| Formula | System | Theory | Remark | Result |
|---|---|---|---|---|
| unsupported (110) nanosheet comprising 4 cationic layers of t-Hf0.5Zr0.5O2 (P42/nmc) | indexed on a 3.6 × 3.6 × 5.2 Å cell, Hf and Zr in alternate planes, in-plane lattice relaxed, with areas as cut, bare, held to its symmetry | r2SCAN+rVV10 | not checked against measurements; keeps its phase only while its symmetry is held | average metal–oxygen bond distance for surface O bonded to 2 cations 2.03 Å; ⟨q_Bader⟩ of surface O_2c -1.27 e; average metal–oxygen bond distance for surface O bonded to 3 cations 2.11 Å; ⟨q_Bader⟩ of surface O_3c -1.33 e |
| a free-standing (100) film of 6 cation layers cut from non-polar orthorhombic (Pbcn) HfO2 | indexed on a 4.9 × 5.7 × 5.2 Å cell, at -1.5% biaxial strain, bare | r2SCAN+rVV10 | not checked against measurements | average metal–oxygen bond distance for surface O bonded to 2 cations 1.96 Å; ⟨q_Bader⟩ of surface O_2c -1.23 e |
| Pca2_1 ZrO2 (101) slab in vacuum (12 cation layers) | c as the polar axis, uptake of 3 H2O per surface plus transfer of 1 H⁺ from the positive to the negative surface, cell area 37 Å² | r2SCAN+rVV10 | not checked against measurements | average bond length of 2-fold coordinated O at the positive polar surface 2.01 Å; average Bader charge of 2-fold coordinated O on the positive polar surface -1.28 e; average bond length of 3-fold coordinated O at the positive polar surface 2.12 Å; average Bader charge of 3-fold coordinated O on the positive polar surface -1.33 e; mean bond distance of OH with 1 neighboring cation at the surface with positive polarization charge 2.11 Å; average Bader charge q_B of OH attached to 1 cation on the positively polarised face -0.71 e |